Q: What does DFT-PBEsol give for the band of the symmetric N-H stretch of NH2 bonded to Si (one mode per cell) at the reacting site after the step N-H* + HfBr4 → N-HfBr3* + HBr on β-Si₃N₄(0001) with 6.0 NH₂/nm² and 6.0 NH/nm² (1.5 nm² cell) (remark: such values missed their lab check in r2SCAN+rVV10; the product may have lower forms)?
A: The harmonic wavenumber is 3410 cm-1.

Task: estimate the harmonic transition-state theory on RPBE//rev-vdW-DF2 result for the reaction CH3CH2I* → CH3CHI* + H* on Ru(0001) precovered with 9.8 O per nm² (1.02 nm² cell) (remark: the layer rearranges into a higher form than its reference, and a lower one may exist; any barrier to entering the layer is left out).
Answer: log10 of the reaction probability per collision from the gas (300 °C, if the layer doesn't block it) -18.4

Q: What does HISS give for the O interstitial at SiO₂/polar GaN interfaces (0.8 Å into the amorphous SiO2 from interface 1, the Ga face, (0001), of GaN against SiO2, bonded to 2 Ga + 1 Si at charge +1, bonded to 1 Ga + 1 Si at charge -2) (remark: one site in one model; shallow levels aren't counted; the defect moves or rebonds away from this site)?
A: The stable charge with the Fermi level at the VBM of GaN is 1 e and the stable charge with the Fermi level at the CBM of GaN is -2 e.

Task: estimate the TASK on r2SCAN+rVV10 geometries result for a slab of hexagonal wurtzite AlN(0001) in contact on both sides with the (0001) surface of short-circuited ruthenium electrodes (8 cation planes thick, hcp Ru strained to fit the film, abrupt single-domain model, with 1 N added for each outermost cation at its top interface, polarized toward the top interface) (remark: the same calculation in HSE06 missed its lab check).
Answer: electron barrier (interface that the polarization points away from) 3.99 eV, electron barrier (interface that the polarization points toward) 4.13 eV, hole barrier (interface that the polarization points away from) 2.02 eV and hole barrier (interface that the polarization points toward) 1.88 eV